Within PBE0, Sc2YN3 in C2/m (+0.5% equibiaxial strain in (001)) is found to have a calculated VBM–CBM gap of 1.59 eV. Within HSE06, AlInCu2Se4 in P-3m1 is found to have a calculated VBM–CBM gap of 1.52 eV. Within LDA, Sc3P2 in P4/m is found to have a calculated VBM–CBM gap of 0.00 eV. Within PBE, Bi3AsO7 in P-1 (-0.5% equibiaxial strain in (001)) is found to have a calculated VBM–CBM gap of 2.05 eV. TiZrHfN3 in P3m1 (+2.4% axial strain in the [11-20] direction) was studied in PBE, where its calculated VBM–CBM gap equals 0.00 eV. Al6P3As2Sb in P3m1 (on the lattice of Ga6P3As2Sb) was studied in PBE0, where its calculated VBM–CBM gap equals 1.77 eV. Within GW (G0W0 from LDA), perovskite MgKF3 in Pm-3m is found to have a calculated VBM–CBM gap of 11.65 eV. Within PBEsol, ScInGa2O6 in Cm is found to have a calculated VBM–CBM gap of 1.75 eV.